DFT results

## CoSi2TiZr in I-4m2
PBEsol+DMFT results
largest long-lived d-shell local moment in the paramagnetic state: 0.429 μ_B
instantaneous d-shell moment (maximum over sites): 1.649 μ_B
QP mass enhancement: 1.380

## GaLiPdPt in P4mm
PBEsol+DMFT results
largest long-lived d-shell local moment in the paramagnetic state: 0.009 μ_B
instantaneous d-shell moment (maximum over sites): 0.654 μ_B
QP mass enhancement: 1.006